{"compound": "Ag2ZnSnTe4", "space_group": "I-4", "method": "SOGGA", "min. optical phonon freq. at Γ (imag. as negative) [cm^-1]": 27.94}
{"compound": "AlInO3", "space_group": "Cmc21, no. 36", "method": "rVV10", "electron effective mass [mₑ]": 0.28}
{"compound": "zinc-blende mercuric telluride", "system": "uniaxially strained by -0.5% along [110]", "experiment": "unstrained HgTe (sphalerite, F-43m): thermal conductivity = 2 W/(m K) (300 K)", "method": "PBEsol", "remark": "doubtful: the differences between the cells may be largely numerical noise or rounding", "lattice thermal conductivity at 300 K, averaged over x, y and z [W/(m K)]": 2.222, "Tr(κ_L)/3 at 300 K with zero isotopic mass variance [W/(m K)]": 2.232}
{"compound": "Mo7Nb", "space_group": "I4/mmm, no. 139", "method": "PET-OMat-S (machine-learned potential)", "min. optical phonon freq. at Γ (imag. as negative) [cm^-1]": 140.3}